DFT results

product complex of the gas-phase protonolysis Hf(N(CH3)2)4 + H2O2 → Hf(N(CH3)2)3(OOH) + HN(CH3)2, singlet; ωB97X-D3(BJ); H–N distance (bond formed in the reaction): 1.02 Å; bond order (Mayer) of the H–N bond formed on going from reactants to products: 0.94
product complex of the gas-phase protolysis Ta((CH3)3CN)(N(CH3)2)3 + HI → Ta((CH3)3CN)(N(CH3)2)2I + HN(CH3)2, singlet; ωB97X-D3(BJ); H–N distance (bond formed in the reaction): 1.02 Å; bond order (Mayer) of the H–N bond formed on going from reactants to products: 0.94
the transition state of the gas-phase protolysis Ta((CH3)3CN)(N(CH3)2)3 + (CH3)2NNH2 → Ta(CH3N(CH3)NH)((CH3)3CN)(N(CH3)2)2 + HN(CH3)2, singlet path; ωB97X-D3(BJ); d(H–N) of the forming bond: 1.33 Å; BO_Mayer(H–N) of the forming bond: 0.42
the reactant complex of the gas-phase protolysis Hf(N(CH3)2)4 + CH3OH → Hf(N(CH3)2)3(CH3O) + HN(CH3)2, singlet; ωB97X-D3(BJ); H–N distance (bond formed in the reaction): 2.57 Å; bond order (Mayer) of the H–N bond formed on going from reactants to products: 0.00